Computed values

| compound | case | theory | remark | result |
|---|---|---|---|---|
| AlClI on θ-CuAl2(101), Al/Cu termination | - | r2SCAN+rVV10//rev-vdW-DF2 | the same calculation in rev-vdW-DF2 missed its lab check | E_f (vs. Al(s), HCl(g), HI(g), H2(g)) -3.25 eV |
| interstitial O in amorphous In-Ga oxide (In:Ga = 1:2) | at a site where it rests at charge 0 as a peroxide ion, with O bonded to Ga at 1.93 Å, In at 2.58 Å, and O bonded to In at 2.09 Å, In at 2.22 Å, Fermi level at the conduction band minimum, against ½O2 | HISS | a learned potential made the glass; not checked against measurements, and a related check on crystals missed; a single hole may be bound too weakly; one site in one model | formation energy in charge state -1 -0.17 eV |
| atomic H adsorbed on Al/Rh-terminated RhAl(110) precovered with 7.9 CH3 per nm² | 1.01 nm² cell | r2SCAN+rVV10//rev-vdW-DF2 | the same calculation in rev-vdW-DF2 missed its lab check on clean surfaces | E_form (ref. H2(g)) -0.40 eV; adsorption energy difference from the bare surface (positive if weaker) 0.20 eV |
| near-interface Si vacancy, SiO2 on relaxed (001) Si0.5Ge0.5 | 0.8 Å into the Si0.5Ge0.5 from interface 2, at a site bonded to 1 Ge + 2 O + 1 Si, Fermi level at the VBM of Si0.5Ge0.5, against Si | r2SCAN meta-GGA | one site in one model; includes a wider rearrangement of the stack; not checked against measurements | defect formation energy in charge state +2 3.38 eV; defect formation energy in charge state +1 2.98 eV |